First-principles data

With DFT-HSE06, we obtain for CaMn₂NAs in Cmcm (remark: not the ground state) a net spin moment of 1.29 μB/atom. Calculations on ZnFeSb (zinc iron antimonide) in P4/nmm (fixed CuFeSb cell) with PBEsol+SOC yield a net spin moment of 0.74 μB/atom. Calculations on intermetallic MnGa₂ in P4/mmm with v2-sregTM yield a net spin moment of 0.59 μB/atom. Calculations on CsKMnF₂Cl₄ in I4̄m2 with WC yield a net spin moment of 0.33 μB/atom. With r²SCAN+rVV10, we obtain for intermetallic W₂Mo₄Co₃Ru in Amm2 a net spin moment of 0.47 μB/atom. With AM05, we obtain for Ba₂LaFeO₆ (barium lanthanum iron oxide) in Fm3̄m (fixed Ba₂ScFeO₆ cell) a net spin moment of 0.30 μB/atom. Calculations on intermetallic Ir₃Co in Pm3̄m (fixed Ir₃Rh cell) with PBEsol+SOC yield a net spin moment of 0.00 μB/atom. With PBEsol+SOC, we obtain for Ba₃Ti₂Te₆ (barium titanium telluride) in I4/mmm a net spin moment of 0.13 μB/atom. With DFT-PBEsol, we obtain for intermetallic Eu₂Ag₂Al in Immm a net spin moment of 2.81 μB/atom. Calculations on CaRuO₄ (calcium ruthenium oxide) in I4₁/a (+1% (001) biaxial strain) with DFT-HSE06 yield a net spin moment of 0.00 μB/atom. Calculations on intermetallic CoNi₂Ga in P4/mmm (uniaxially strained by -3% along [001], zero transverse strain) with PBEsol+SOC yield a net spin moment of 0.47 μB/atom. With DFT-HSE06, we obtain for intermetallic CoPdAgIn in Pmmm a net spin moment of 0.48 μB/atom.